| crystal | space group | system | method | remark | result |
|---|---|---|---|---|---|
| Sc3CuZn2N | Imma | helium interstitial | DFT (r2SCAN) | - | single-atom helium binding energy in the host -1.62 eV; relaxation volume of one He interstitial 2.4 Å3; difference in total cell magnetic moment (with minus without one interstitial He atom) 0.00 μB |
| CaLaN3 | Cmcm | helium interstitial | DFT (r2SCAN) | - | single-atom helium binding energy in the host -1.42 eV; relaxation volume of one He interstitial 8.4 Å3; difference in total cell magnetic moment (with minus without one interstitial He atom) 0.00 μB |
| Ti5WPt7Ge5Sb2 | P1 | interstitial He | DFT (r2SCAN) | - | single-atom helium binding energy in the host -0.75 eV; relaxation volume of one He interstitial 2.9 Å3; difference in total cell magnetic moment (with minus without one interstitial He atom) 0.00 μB |
| Sc5Pd4Pt5ZnSn4 | I-4 | interstitial He | DFT (LDA) | - | single-atom helium binding energy in the host -0.73 eV; relaxation volume of one He interstitial 2.7 Å3; difference in total cell magnetic moment (with minus without one interstitial He atom) 0.00 μB |
| PdP2 | C2/c | helium interstitial | DFT (r2SCAN) | - | single-atom helium binding energy in the host -1.51 eV; relaxation volume of one He interstitial 7.3 Å3; difference in total cell magnetic moment (with minus without one interstitial He atom) 0.00 μB |
| HfMoO5 | C2/c | helium interstitial | DFT (r2SCAN) | in a cell of 14 atoms | single-atom helium binding energy in the host -0.17 eV; relaxation volume of one He interstitial 15.0 Å3 |
| Hf3N4 | Cmcm | interstitial He | DFT (r2SCAN) | - | single-atom helium binding energy in the host -2.51 eV; relaxation volume of one He interstitial 9.1 Å3; difference in total cell magnetic moment (with minus without one interstitial He atom) 0.00 μB |
| monoclinic ZrO2 | P2_1/c | helium interstitial | DFT (r2SCAN) | in a cell of 24 atoms | single-atom helium binding energy in the host -1.22 eV; relaxation volume of one He interstitial 2.5 Å3 |
| NaAgAl2O4 | Pc | interstitial He | DFT (r2SCAN) | in a cell of 16 atoms | single-atom helium binding energy in the host -0.83 eV; relaxation volume of one He interstitial 4.0 Å3 |
| Sc2NbGaC2 | P63/mmc | interstitial He | DFT (r2SCAN) | - | single-atom helium binding energy in the host -1.04 eV; relaxation volume of one He interstitial 5.8 Å3; difference in total cell magnetic moment (with minus without one interstitial He atom) 0.00 μB |
| MgSc8SiS10 | P-1 | helium interstitial | DFT (r2SCAN) | - | single-atom helium binding energy in the host -0.39 eV; relaxation volume of one He interstitial 4.0 Å3; difference in total cell magnetic moment (with minus without one interstitial He atom) 0.00 μB |
| Ba2Zr7O16 | P6_3/m | helium interstitial | DFT (r2SCAN) | in a cell of 50 atoms | single-atom helium binding energy in the host -0.89 eV; relaxation volume of one He interstitial 2.4 Å3 |
| NaTaN2 | R3 | helium interstitial | DFT (r2SCAN) | - | single-atom helium binding energy in the host -0.05 eV; relaxation volume of one He interstitial 0.2 Å3; difference in total cell magnetic moment (with minus without one interstitial He atom) 0.00 μB |
| Y2Nb3N | P4/nmm | helium interstitial | DFT (r2SCAN) | - | single-atom helium binding energy in the host -1.35 eV; relaxation volume of one He interstitial 9.4 Å3; difference in total cell magnetic moment (with minus without one interstitial He atom) 0.41 μB |
| La2ScZr4S10 | C2/m | helium interstitial | DFT (r2SCAN) | - | single-atom helium binding energy in the host -0.68 eV; relaxation volume of one He interstitial 6.5 Å3; difference in total cell magnetic moment (with minus without one interstitial He atom) 0.91 μB |
| ZnHfN2 | Pm | helium interstitial | DFT (r2SCAN) | - | single-atom helium binding energy in the host -1.43 eV; relaxation volume of one He interstitial 3.3 Å3; difference in total cell magnetic moment (with minus without one interstitial He atom) 0.00 μB |